DFT results

Calculations on rhombohedral BaCoF6 in R-3m with DFT-HSE06 yield a largest single-site spin moment (m_max) of 3.614 μB.
With DFT-HSE06, we obtain for RbCeSe2 in R-3m a largest single-site spin moment (m_max) of 0.986 μB.